DFT results

r2SCAN+rVV10 run on NH₂-terminated α-cristobalite SiO₂(101) at 4.9 NH₂ nm⁻², etch step (*O)3SiF + HCl(g) → (*O)2SiClF + *OH (HCl breaking the Si-O back bond), in-plane cell area of 1.63 nm² (remark: the surface is metastable, as it has a lower form) finished: final-state length of the newly formed Si–Cl bond = 2.04 Å, final-state length of the newly formed O–H bond = 0.97 Å
DD-PBE0 on HSE06 geometries run on ZrHfO₄ [Pc, monoclinic], Y_Zr-Ta_Hf, polar orthorhombic phase, Hf and Zr in alternate (001) planes, charge +1, spin 1/2, about C1 symmetry, nucleus: Ta with 7 O at 1.92 to 2.26 Å, part of the defect, 4.84 Å from the atom with the most spin (remark: transition-metal guests' couplings missed their lab check; a lower, rearranged state exists; the PAW potential made test molecules' isotropic parts too large; the isotropic part lacks core polarization) finished: isotropic hyperfine interaction parameter for tantalum-181 = 0.33 MHz
r2SCAN+rVV10 run on amorphous Ta₂O₅ with 4.7 OH groups/nm², C atom (in C6H17HfN2O; bonded to 3 H and C; one of 2 alike) of the adsorbed product of the step O-Hf(NEtMe)3* + H2O → O-Hf(NEtMe)2(OH)* + HNEtMe (earlier: Hf(NEtMe)4 binds at O-H and loses NEtMe as HNEtMe), θ = 0.79 nm⁻² (remark: one small patch, and a learned potential made the glass; the surface is metastable, as it has a lower form; the product may have lower forms) finished: d_C-H = 1.09 Å, length of the C–C bond = 1.53 Å, z coordinate relative to the highest non-hydrogen atom of the slab without adsorbate = 1.2 Å
RPBE run on Zn at the coincidence interface of Rh(111) with N-terminated WC-type TaN(0001), one solute atom per 1.00 nm², matched at 16:13 surface cells, rotated by 13.9°, TaN strained by 1.5% and 1.5% (remark: the same calculation in r2SCAN missed its lab check; an idealized interface, with no sites tried inside the TaN; the fracture surfaces are metastable) finished: effect of solute on work of separation, per solute atom, Rice-Wang (positive = cohesion-enhancing, negative = embrittling), TaN-side fracture surface carrying the solute = 1.02 eV
ωB97M-V//ωB97X-D3(BJ) run on gas-phase protolysis ScCp3 + N2H4 → Sc(NH2NH)Cp2 + CpH finished: Eckart transmission coefficient for the highest-energy transition state at 100 °C = 2.6, Eckart transmission coefficient for the highest-energy transition state at 200 °C = 1.9, Eckart transmission coefficient for the highest-energy transition state at 300 °C = 1.6, Eckart transmission coefficient for the highest-energy transition state at 400 °C = 1.5
PBEsol ΔSCF on HSE06 geometries run on Al₀.₂₅Ga₀.₇₅N capped with Si₃N₄ on its polar surfaces, Si atom (bonded to 3 N at 1.73 to 2.10 Å and 1 Ga at 2.53 Å; 2.5 Å from the defect's centre; 1.7 Å into the amorphous Si3N4 from the interface at the metal face (0001) of Al0.25Ga0.75N) at a Ga dangling bond (backed by three N) (charge -1; 0.5 Å into the Al0.25Ga0.75N from the interface at the metal face (0001) of Al0.25Ga0.75N) in a stack (remark: atoms' shifts narrowly missed their lab check; one small model of the interface; the defect has rebonded away from its first site; the frozen core made Si's shifts 12% too large in test molecules) finished: Si 2p core-level shift relative to the same atom in the defect-free structure = -1.33 eV, initial-state component of the Si 2p CLS vs. the same atom in the defect-free cell = -0.99 eV, final-state (screening) contribution to the Si 2p binding energy shift relative to the same atom in the defect-free structure = -0.34 eV
rev-vdW-DF2 run on gaseous Cr(tBu-amd)2(C4H6N3) (C4H6N3 has SMILES Cc1n[n-]c(C)n1), from the C2/c crystal, 2 f.u. per primitive cell finished: total dipole moment μ_tot = 3.24 D, lowest harmonic vibrational wavenumber = 15 cm⁻¹, average Cr–N bond length = 2.040 Å
HSE06 hybrid DFT run on near-interface As_In in a HfO₂/InAs(001) stack with an In-terminated InAs surface, cation-terminated InAs(001)/HfO₂, lower face, interface 2, 0.9 Å inside the InAs, 2 As + 2 O site coordination (remark: one site in one model; one charge is only metastable; this method missed its lab check; includes rebonding) finished: trap energy E_T − E_v in InAs band-edge reference, vertical transition +1 → +2 = 0.09 eV, E_rel (q: +1 → +2, after the vertical transition) = 0.71 eV, total mass-weighted displacement, +2/+1 = 6.9 amu^½ Å
r2SCAN meta-GGA run on Zn2SnO4 (P4122) with Sb on 3.12% of the Zn sites (7.7×10²⁰ cm⁻³), periodic array of neutral dopants, site beside 4 O, at the undoped r2SCAN lattice, site symmetry 2 (remark: the same calculation in HSE06 missed its lab check) finished: SOC-induced change in the optical effective mass (undoped host, rigid-band approximation, same electron concentration) = 0.0 %
rev-vdW-DF2//r2SCAN+rVV10 run on GaF₃(011̄2) at its fivefold site, reaction Ga* + 3 F* + 2 CH3CN(g) → Ga vacancy + GaF3(CH3CN)2(g) at a top Ga atom (originally bonded to 5 F), cell area 2.01 nm² (remark: not checked against measurements) finished: overall reaction energy per atom removed = 2.30 eV
ωB97M-V/SMD//B3LYP-D4 with no outer waters run on reaction of [Ru(OH)₄(H₂O)₂] with C₄H₆O₆ in water to give [Ru(C₄H₃O₆)(OH)(H₂O)₂] and 3 H₂O, ligand, in any protonation state: L-tartrate (remark: not checked against measurements, and ωB97M-V/SMD's mean absolute error on binding constants is 9.3 log units) finished: common logarithm of the reaction equilibrium constant at 25 °C = 13.0, standard-state reaction Gibbs free energy (25 °C) = -74.4 kJ/mol
DFT (PBEsol) run on CuAl2 [I4/mcm], randomly placed Zn atoms on Al sites, 6.2 per 100 lattice sites, or 9% of the Al sites finished: crystal density = 4.80 g/cc, volume change relative to the perfect crystal with the same number of lattice sites (uncertainty at least 0.5 percentage points) = -0.7 %
transition-state theory on r2SCAN+rVV10 run on Si(001)-(2×1):H surface with SB steps of the nonrebonded type, bare only at the reaction site, reaction BH2* + H* → BH* + H2(g) (elimination from an adsorbed fragment; the group's H leaves with the other site's H) at two neighbouring atoms of a step's edge (Si-BH2 and Si-H), surface supercell of 4.73 nm² (remark: not checked against measurements; a spin crossing wasn't calculated) finished: log10 of the rate coefficient for crossing the barrier, in s⁻¹, at 400 °C = -5.6, log10 of the rate coefficient for crossing the barrier, in s⁻¹, at 600 °C = -1.3, log10 of the rate coefficient for crossing the barrier, in s⁻¹, at 800 °C = 1.4, log10 of the rate coefficient for crossing the barrier, in s⁻¹, at 1000 °C = 3.3
RPBE//rev-vdW-DF2 run on surface reaction COOH_ads → CO₂_ads + H_ads on RuAl(110), Al/Ru termination (remark: not checked against measurements) finished: reaction energy with each species adsorbed separately = -0.15 eV
r2SCAN meta-GGA run on scandium-doped ZrO₂ in the polar Pca2_1 phase, Sc on 12.5% of cation sites with compensating V_O on 3.12% of O sites, (001) film, 0% biaxial strain, Zr₂₈Sc₄O₆₂ SQS cell, homogeneous polarization switching via Pbcm with O crossing the cation planes (remark: not checked against measurements) finished: polarisation switching barrier = 174.8 meV per formula unit, relative energy of the reversed state (initial state = 0, dopants not redistributed) = 12.4 meV per formula unit, ferroelectric polarization P_s along c, half of the total reversal 2P_s = 74.5 μC/cm²
r2SCAN meta-GGA run on Ga-Zn-O in the amorphous phase (Ga:Zn at. ratio 5:1), Ga atom (bonded to 4 O; 3.97 Å from the defect) at interstitial H (charge -1; as H on metal; nearest metals Ga at 1.6 Å, Ga at 2.7 Å, Ga at 3.2 Å, Ga at 3.2 Å and Zn at 3.4 Å) (remark: such values missed their lab check; a learned potential made the glass; usually not the lowest form at this charge; includes a lasting rearrangement of the glass; the sign means little, as η is near 1) finished: C_Q (e²qQ/h) of ⁷¹Ga = 13.9 MHz, quadrupole asymmetry parameter η = 0.97